Computed values

Q: What does DFT-r2SCAN give for K2PtS in P-3m1?
A: The V/N is 28 A^3/atom.